Calculated properties

MgAl₂O₄ spinel (space group #227), substitutional yttrium on the magnesium site (YMg), 1 in 8 | r2SCAN meta-GGA | substitution energy 3.2 eV
orthorhombic perovskite SrZrO₃ (space group #62), substitutional indium on the strontium site (InSr), 1 in 8 | r2SCAN+D3(BJ)-ATM | substitution energy 5.4 eV
Ba₅Ga₂Al₃Sn (space group #187), substitutional thallium on the gallium site (TlGa), 1 in 6 | MS0 (remark: doubtful: it includes the strain energy of another functional's geometry) | substitution energy 0.0 eV
CaAl₂O₄ (space group #11), substitutional hafnium on the aluminum site (HfAl) (site 2 of 2), 1 in 8 | vdW-DF2 (remark: doubtful: it includes the strain energy of another functional's geometry) | substitution energy 2.7 eV
Ru₅CuAl₆ (space group #12), substitutional silicon on the aluminum site (SiAl) (next to 6 Al, 2 Cu and 6 Ru), 1 in 12 | HSE06 hybrid DFT | substitution energy -0.5 eV
CsCuBi₂S₄ (space group #11), substitutional selenium on the sulfur site (SeS) (next to 4 Bi), 1 in 16 | DFT-LDA (remark: doubtful: it includes the strain energy of another functional's geometry) | substitution energy 0.6 eV
Ta₂CrC₃ (space group #164), substitutional copper on the chromium site (CuCr), 1 in 8 | r2SCAN+rVV10 (remark: doubtful: it includes the strain energy of another functional's geometry) | substitution energy 3.3 eV
Al (aluminum) (space group I4/mmm, tetragonal), substitutional Bi dopant, substituted fraction x = 1/36 | HSE06 hybrid DFT | substitution energy 1.6 eV
hexagonal Ga₂S₃, substitutional aluminum on the gallium site (AlGa) (site 2 of 2), 1 in 12 | DFT-LDA (remark: doubtful: it includes the strain energy of another functional's geometry) | substitution energy -1.0 eV
CaZr2TeO8 (space group Cmmm), P substituting for O (next to 1 Ca, 1 Te and 1 Zr), 1 in 16 | r2SCAN+D3(BJ) | substitution energy 5.8 eV
SrCaBi6 (space group P4/mmm), Cd substituting for Bi (next to 8 Bi and 4 Sr), 1 in 24 | HSE06 hybrid DFT (remark: doubtful: it includes the strain energy of another functional's geometry) | substitution energy 0.1 eV
Cd3Hg2Se4Te (space group P1), Cu substituting for Hg (next to 2 Se and 2 Te), 1 in 6 | PET-OMat-S+D3(BJ) (machine-learned potential) | substitution energy 0.4 eV
Cu₂Ga₂S₃Te (space group #5), substitutional zinc on the gallium site (ZnGa), 1 in 8 | GGA-PBEsol | substitution energy 0.2 eV
AlB2-type TiB2 (space group P6/mmm), Ga substituting for Ti, 1 in 8 | r2SCAN+SOC | substitution energy 5.7 eV
ScZrSi (space group #157), substitutional aluminum on the silicon site (AlSi) (next to 6 Sc and 3 Zr), 1 in 18 | HSE06 hybrid DFT | substitution energy 1.6 eV
AlB₅N₆ (space group #5), substitutional gallium on the boron site (GaB) (site 2 of 3), 1 in 20 | GGA-PBEsol (remark: doubtful: the cell isn't fully relaxed) | substitution energy 2.5 eV